DFT results

With r2SCAN meta-GGA, we obtain for cadmium at the Σ7 (321)[-111] symmetric tilt grain boundary in fcc aluminum (most energetically favourable site, 1 impurity atom per 1.19 nm²) a distance between the cadmium solute and its closest aluminum neighbor of 2.87 angstrom, a Bader partial charge of the Cd impurity atom of -0.24 e and a Voronoi volume VV of solute Cd of 20.0 Å³.